m-hafnia, Co substitutional on Hf, spin-polarized, total moment 4 μB at charge state +1 and 5 μB at charge state 0, not the lowest-energy structure but a metastable one at charge state +1 | HISS (remark: the same atoms are lower as another defect; may be a broken-symmetry spin state; the host also self-traps holes; such values missed their lab check) | vertical photoionization energy (hole release from charge +1): 2.25 eV
β-Ga2O3 [C2/m], As on O's site, on the O site with 3 Ga neighbours at a mean 1.87 Å, net spin 0 μB at charge +1 and 1 μB at charge 0, in a metastable form at charge 0 | HSE (remark: one charge is never the lowest (negative U); such energies were too low in their lab check) | vertical photoionization energy (electron release from charge 0): 2.28 eV
β-silicon nitride, Sb substitutional on Si, total magnetization (μB): 1 for q = -2, 0 for q = -3 | DD-r2SCAN (remark: it has rearranged away from the named sites; such values missed their lab check) | vertical photoionization energy (electron release from charge -3): 2.69 eV | vertical emission energy if radiative (hole capture at charge -3): 4.26 eV